{"compound": "CuAuIn4", "space_group": "P4/mmm, #123", "method": "PET-OMat-S (machine-learned potential)", "shear modulus (Hill average) [GPa]": 22.54, "Young's modulus (Hill average) [GPa]": 59.26, "elastic constant C11 [GPa]": 82.23, "elastic constant C12 [GPa]": 35.02, "elastic constant C13 [GPa]": 40.61, "elastic constant C33 [GPa]": 83.25}
{"compound": "Mg6SO3Se2", "space_group": "P1, #1", "system": "at a pressure of 6 GPa", "method": "GW (G0W0@HSE06)", "calculated smallest direct gap [eV]": 4.989}
{"compound": "Ag4LiI5", "space_group": "R-3m, #166", "system": "keeping the Na4LiI5 lattice", "method": "HSE06", "calculated band gap [eV]": 2.4}
{"compound": "MgLaY", "space_group": "Cmcm, #63", "method": "PBEsol", "longitudinal speed of sound in a polycrystal [km/s]": 3.688, "transverse speed of sound in a polycrystal [km/s]": 2.091, "elastic Debye temperature [K]": 223.6}
{"compound": "Ba2NiCuAs2", "space_group": "P-6m2", "method": "r2SCAN+rVV10", "volume [Å³ per atom]": 24}
{"compound": "Sc2In2AlN5", "space_group": "C2/m", "method": "r2SCAN", "remark": "without LO-TO splitting", "highest zone-center phonon frequency [cm⁻¹]": 646}
{"compound": "ordered BeCd0.5Hg0.5Se2", "space_group": "I-4, #82", "method": "PET-OMat-S (machine-learned potential)", "formation energy [eV per atom]": -0.6}
{"compound": "Cu7Si", "space_group": "Fm-3m, #225", "system": "under uniaxial strain of +0.5% in the [110] direction", "method": "PET-OMAD-S (machine-learned potential)", "remark": "without LO-TO splitting", "highest zone-center phonon frequency [cm⁻¹]": 276}
{"compound": "ordered ZnGeP1.5As0.5", "space_group": "C2, #5", "method": "LDA", "mean electron effective mass [electron masses]": 0.21}
{"compound": "BeZnTe2", "space_group": "Pmc21", "method": "PBEsol", "transverse speed of sound in a polycrystal [km/s]": 2.360, "elastic Debye temperature [K]": 267.8}
{"compound": "HfTaN", "space_group": "Pmn21, #31", "method": "r2SCAN", "electron-phonon coupling constant λ": 0.185, "electrons' mean free path at 300 K [nm]": 13.99}
{"compound": "SrNiAuCd", "space_group": "R3m, #160", "method": "PBEsol", "density of states within about 0.2 eV of the Fermi level [states/eV per atom]": 0.483, "mean Fermi velocity [10⁵ m/s]": 5.294}